CrPt6Pb [P4/mmm] by MACE-MPA-0 (machine-learned potential) → elastic stiffness constant C44 50.93 GPa, Poisson's ratio from the Hill-averaged bulk and shear moduli 0.383, longitudinal sound velocity vl (polycrystalline) 3.854 km s⁻¹, S-wave velocity of the polycrystalline material 1.681 km s⁻¹, Debye temperature from elastic constants 222.7 K
C2 Cr1 La1 [Amm2, No. 38], at 2 GPa by BLYP → average DOS within approximately ±0.2 eV of the Fermi level 0.368 states/eV per atom, average vF 2.564 10⁵ m/s, spin polarization near EF 9.15 %, maximum site-projected spin moment 1.419 μ_B
Ba1 Li2 S3 Se1 Si1 [P1, No. 1] by MACE-MPA-0 (machine-learned potential) → mean atomic volume 23.1 Å3/atom
UCd2O5 [C2/c] by HSE06 hybrid DFT (remark: doubtful) → effective mass of electrons 8.56 m_0
Ag1 Al2 Cu1 S4 [I-42m, No. 121], +1.5% (001) biaxial strain, out-of-plane dimension fixed by HSE06 hybrid DFT → nearest-neighbor distance averaged over all atoms 2.335 Å, shortest bond length from Al to its first coordination sphere 2.295 Å, maximum first-shell bond length around aluminum 2.295 Å
Ag2IrBr6 [R-3] by rVV10 → formation energy per atom -0.56 eV per atom
Ruddlesden-Popper Ba2ZrO4 [I4/mmm, No. 139], +3% [001] uniaxial strain by LAK → strong-absorption onset (α = 10 μm⁻¹) 4.642 eV, 589 nm reflectivity 12.32 %, refractive index at 589 nm 2.081, k (589 nm) 0.000, refractive index at 193 nm 2.202, k (193 nm) 0.974
CaNi2Al [P4/mmm] by HSE06 hybrid DFT → lowest ω_opt(Γ) (< 0 if imaginary) 128.7 cm-1
N2 S1 Ti2 [Cmc21, No. 36], +2% [001] uniaxial strain by evGW0@PBEsol → computed direct band gap 3.190 eV
As2 Hf6 Ni1 [P-62m, No. 189], using the Ti6NiAs2 cell parameters by DFT (PBEsol) → average DOS within approximately ±0.2 eV of the Fermi level 0.624 states/eV per atom
MoPt3Cu2 [P4/mmm], -0.5% biaxial strain in the (001) plane by r2SCAN meta-GGA → lattice constant a 2.754 Å, length of lattice vector c 11.08 Å, calculated density 15.97 g/cm3, nearest-neighbor distance averaged over all atoms 2.664 Å, shortest bond length from Cu to its first coordination sphere 2.623 Å, maximum first-shell bond length around copper 2.754 Å
I2 La2 Pb1 [R-3m, No. 166], +1% (001) biaxial strain, out-of-plane dimension fixed by rev-vdW-DF2 → computed direct band gap 0.476 eV